First-principles data

Q: What does SevenNet-0 (machine-learned potential) give for In2AlP2As (space group P3m1, trigonal) ((0001) biaxial strain, ε = -3%)?
A: The E_strain is 16.81 meV/atom and the direction-averaged in-plane stress σ_ip (positive for tension) is -3.639 GPa.

Q: What does optB88-vdW give for ordered Hf0.5Zr0.5Cl4 (space group P2, monoclinic) ((001) biaxial strain, ε = +0.5%)?
A: The E_strain is 0.181 meV/atom and the direction-averaged in-plane stress σ_ip (positive for tension) is 0.212 GPa.